DFT results

Crystal; System; Method; Remark; Result
carbon at the Σ13 (31-40)[0001] symmetric tilt boundary of hexagonal close-packed Ru; energetically preferred interstitial position, 0.83 nm² of boundary area per solute atom; DFT-r2SCAN; this method missed its lab check; E_seg vs. interstitial solute in bulk Ru (E_seg < 0: segregation favored) -1.23 eV
B at the Ru(0001)/Si-terminated 3C-SiC(111) coincidence interface; substituting for Ru 1.6 Å from the interface plane, one solute atom per 0.76 nm², matched at 4:3 surface cells, rotated by 30°, SiC strained by 1.4% and 1.4%; DFT-r2SCAN; "not checked against measurements; an idealized interface, with no sites tried inside the SiC"; E_seg vs. interstitial solute in bulk Ru (E_seg < 0: segregation favored) 0.01 eV
carbon at the coincidence-lattice interface of ruthenium (0001) with the nitrogen-terminated (111) face of TiN; A = 1.01 nm² per solute, coincidence lattice of 16:13 surface meshes, azimuthal rotation 13.9°, TiN strained by 0.3% and 0.3%; DFT-r2SCAN; "not checked against measurements; an idealized interface, with no sites tried inside the TiN"; impurity segregation energy at the preferred site with respect to an interstitial position in bulk Ru (negative = exothermic) -0.33 eV
C at the coincidence interface of Ru(0001) with N-terminated WC-type TaN(0001); substituting for Ru 0.3 Å from the interface plane, one solute atom per 1.01 nm², matched at 16:13 surface cells, rotated by 13.9°, TaN strained by 2.2% and 2.2%; DFT-r2SCAN; "not checked against measurements; an idealized interface, with no sites tried inside the TaN; the solute relaxes over 1 Å off that site"; E_seg vs. interstitial solute in bulk Ru (E_seg < 0: segregation favored) -0.03 eV
Ru(0001)/double-layer graphene coincidence interface containing O; substituting on the most open Ru site, one solute atom per 0.82 nm², matched at 13:16 surface cells, rotated by 13.9°, graphene strained by -1% and -1%; r2SCAN+rVV10; "not checked against measurements; an idealized interface, with no sites tried inside the graphene; the solute relaxes over 1 Å off that site"; E_seg vs. interstitial solute in bulk Ru (E_seg < 0: segregation favored) -1.92 eV
B at the Ru(0001)/bcc Ta(110) coincidence interface; 0.76 nm² of interface per solute atom, supercell with 6:5 surface cells, rotation angle 19.5°, in-plane strains in Ta of 0.2% and -1.8%; DFT-r2SCAN; "not checked against measurements; an idealized interface, with no sites tried inside the Ta"; impurity segregation energy at the preferred site with respect to an interstitial position in bulk Ru (negative = exothermic) -1.15 eV
H at the Ru(0001)/O-terminated α-quartz SiO2(0001) coincidence interface; A = 0.82 nm² per solute, coincidence lattice of 13:4 surface meshes, azimuthal rotation 13.9°, SiO2 strained by -0.9% and -0.9%; RPBE; "not checked against measurements; an idealized interface, with no sites tried inside the SiO2"; impurity segregation energy at the preferred site with respect to an interstitial position in bulk Ru (negative = exothermic) -0.60 eV
interfacial O in the Ru(0001)/β-Si3N4(0001) coincidence-lattice supercell; A = 1.58 nm² per solute, coincidence lattice of 25:3 surface meshes, azimuthal rotation 30°, Si3N4 strained by 2.6% and 2.6%; DFT-r2SCAN; "not checked against measurements; an idealized interface, with no sites tried inside the Si3N4"; impurity segregation energy at the preferred site with respect to an interstitial position in bulk Ru (negative = exothermic) -3.43 eV